First-principles data

compound  symmetry  case  theory  remark  result
ordered Sn1.5Si2.5GeC3  No. 160  substitutional nitrogen on the carbon site (N_C) (site 3 of 6), 16.7% N  r2SCAN+rVV10  -  DOS within ~0.4 eV of E_F 0.202 states/eV per atom
HfNbCN  No. 99  substitutional phosphorus on the nitrogen site (P_N) (site 1 of 4), 12.5% P  vdW-DF3-opt2  -  DOS within ~0.4 eV of E_F 0.349 states/eV per atom
L12 PdCu3  Pm-3m  Bi substituting for Cu, 1 in 24  LDA  -  DOS within ~0.4 eV of E_F 0.294 states/eV per atom
Y5Si3  P63/mcm  Ga substituting for Si, 1 in 12  PBEsol  -  DOS within ~0.4 eV of E_F 0.701 states/eV per atom
W2RuCuAl4  Pmm2  -  HSEsol  -  DOS within ~0.4 eV of E_F 0.364 states/eV per atom
Au4Ga3Sb3  P3m1  Ag substituting for Au (site 3 of 4), 1 in 12  HSE06  -  DOS within ~0.4 eV of E_F 0.308 states/eV per atom
RuCo2PtAl4  C2/m  -  vdW-DF  -  DOS within ~0.4 eV of E_F 0.354 states/eV per atom
Ag2Cu3NiSn2  No. 25  -  r2SCAN  -  DOS within ~0.4 eV of E_F 0.348 states/eV per atom
La5Si3O  No. 69  -  WC  -  DOS within ~0.4 eV of E_F 0.855 states/eV per atom
BaAu3Bi3  No. 176  neutral gold monovacancy (V_Au), 28-atom cell  r2SCAN  -  DOS within ~0.4 eV of E_F 0.386 states/eV per atom
In2AlSb3  No. 36  -  r2SCAN  -  DOS within ~0.4 eV of E_F 0.303 states/eV per atom
Mo3Ir  No. 223  -  LDA  -  DOS within ~0.4 eV of E_F 1.120 states/eV per atom
NbPdSi  No. 62  substitutional cobalt on the palladium site (Co_Pd), 1 in 8  r2SCAN  -  DOS within ~0.4 eV of E_F 0.538 states/eV per atom
Sr2Pt4CuAl3  No. 115  substitutional gallium on the aluminum site (Ga_Al) (4-fold site), 1 in 12  r2SCAN+rVV10+SOC  -  DOS within ~0.4 eV of E_F 0.429 states/eV per atom
Zr3O  No. 182  substitutional nickel on the zirconium site (Ni_Zr), 1 in 18  PBEsol  -  DOS within ~0.4 eV of E_F 0.727 states/eV per atom
Pt7Cu5  Pmm2  neutral Pt vacancy (site 5 of 5), 36-atom cell  HSE06  -  DOS within ~0.4 eV of E_F 0.452 states/eV per atom
Zr3Ti3SiAs2  No. 157  substitutional phosphorus on the arsenic site (P_As), 1 in 6  r2SCAN+D3(BJ)  -  DOS within ~0.4 eV of E_F 0.501 states/eV per atom
rutile RuO2  -  -  r2SCAN+D3(BJ)-ATM  -  DOS within ~0.4 eV of E_F 0.592 states/eV per atom
Fe4Co3Ni3  No. 6  neutral cobalt monovacancy (V_Co) (next to 4 Co, 2 Fe and 6 Ni), 40-atom cell  PBEsol  doubtful  DOS within ~0.4 eV of E_F 1.187 states/eV per atom; degree of spin polarisation around E_F -8.09 %; total magnetic moment per cell 39.95 Bohr magnetons; maximum spin magnetic moment on a single atom 2.444 Bohr magnetons
Hf2TiNi2  No. 12  substitutional palladium on the nickel site (Pd_Ni), 1 in 14  GAM  doubtful: the cells may differ in a second way, such as a distortion that only some of them made, so their differences needn't come from the stated change  DOS within ~0.4 eV of E_F 1.153 states/eV per atom
Sr2Au4AlSn3  P-4m2  neutral Sr vacancy, 30-atom cell  r2SCAN  -  DOS within ~0.4 eV of E_F 0.409 states/eV per atom
EuAuAs  No. 194  substitutional silicon on the arsenic site (Si_As), 1 in 8  r2SCAN  -  DOS within ~0.4 eV of E_F 2.418 states/eV per atom; degree of spin polarisation around E_F 97.09 %; total magnetic moment per cell 55.2 Bohr magnetons; maximum spin magnetic moment on a single atom 6.878 Bohr magnetons
Pt3Pd13  No. 38  -  SOGGA11  -  DOS within ~0.4 eV of E_F 1.694 states/eV per atom
La3NPBi  P21/m  neutral La vacancy (5-fold site), 24-atom cell  PBEsol  -  DOS within ~0.4 eV of E_F 0.554 states/eV per atom
RuAgO3  No. 47  neutral oxygen interstitial (O_i), 30-atom cell  HSE06  -  DOS within ~0.4 eV of E_F 0.279 states/eV per atom
MgNiIn5  P4/mmm  -  r2SCAN  -  DOS within ~0.4 eV of E_F 0.407 states/eV per atom
Al4Zr2C5  No. 166  substitutional fluorine on the carbon site (F_C) (next to 3 Al and 3 Zr), 1 in 20  HISS  -  DOS within ~0.4 eV of E_F 0.082 states/eV per atom
TaPd7  No. 12  neutral palladium monovacancy (V_Pd) (next to 10 Pd and 2 Ta), 32-atom cell  r2SCAN  -  DOS within ~0.4 eV of E_F 0.521 states/eV per atom
Cr3Si-type Mo3Al  -  substitutional cobalt on the molybdenum site (Co_Mo), 16.7% Co  HSE06  -  DOS within ~0.4 eV of E_F 0.361 states/eV per atom; degree of spin polarisation around E_F 12.82 %; total magnetic moment per cell 1.754 Bohr magnetons; maximum spin magnetic moment on a single atom 2.043 Bohr magnetons
MgZrCo  No. 63  neutral zirconium monovacancy (V_Zr), 36-atom cell  HSE06  -  DOS within ~0.4 eV of E_F 0.466 states/eV per atom; degree of spin polarisation around E_F -0.52 %; maximum spin magnetic moment on a single atom 1.747 Bohr magnetons
La3NiCu3  No. 2  substitutional iron on the copper site (Fe_Cu) (next to 2 Cu), 1 in 12  PBEsol  -  DOS within ~0.4 eV of E_F 0.784 states/eV per atom
MgFeIr2  No. 123  substitutional cobalt on the iron site (Co_Fe), 1 in 8  PBEsol  doubtful  DOS within ~0.4 eV of E_F 0.869 states/eV per atom; degree of spin polarisation around E_F 1.41 %; total magnetic moment per cell 2.923 Bohr magnetons; maximum spin magnetic moment on a single atom 2.147 Bohr magnetons